At the GGA-PBEsol level, the neutral point defect V_Ag in Ba2Mg3Ag in R-3m (24-atom simulation cell) shows a density of states within about 0.4 eV of the Fermi energy of 0.895 states/eV per atom.

According to PET-OMat-S (machine-learned potential), the neutral point defect Au_K in RbKAuP in Ama2 (32-atom simulation cell, with respect to the elemental phases) has a formation energy E_f of 0.44 eV.